Computed values

NbAu3 [#139] by r2SCAN meta-GGA -> calculated density 16.32 g/cc, E_compound − E_competing phases 88 meV/atom, cohesive energy of the solid 4.21 eV per atom, total density of states (TDOS) at E_F 0.42 per eV per atom
Cs3Li2ZnPSeS [#31], no spin by rev-vdW-DF2 -> calculated density 3.88 g/cc